Calculated properties

Formula	System	Theory	Remark	Energy change from the stoichiometric interface (relative to O2 at 0 K, uncorrected) [eV per O removed]
ferroelectric orthorhombic (Pca2_1) Hf₀.₅Zr₀.₅O₂(001) sandwiched between short-circuited Si-terminated CoSi₂(001) electrodes	8 cation planes thick, ordered alloy, fluorite-type CoSi2 strained to fit the film, abrupt single-domain model, polarization counted from cubic fluorite, with 1/2 O removed for each outermost cation at its top interface, polarized away from the top interface	PBEsol on r²SCAN+rVV10 geometries	not checked against measurements; the electrode is strained by up to 5.1%; includes any change in the interface's reconstruction	4.22
(001)-oriented polar orthorhombic Hf₀.₅Zr₀.₅O₂ (space group Pca2_1) between short-circuited nitrogen-terminated TiN(111) electrodes	t = 8 cation planes, cation-ordered alloy, rock-salt TiN strained to lattice-match the film, sharp single-domain model, P measured from the cubic fluorite phase, 1/2 O vacancies per outermost cation at the top interface, P directed away from the top interface	RPBE on r²SCAN+rVV10 geometries	not checked against measurements; an electrode reconstructed in the reference capacitor; includes any change in the interface's reconstruction	2.71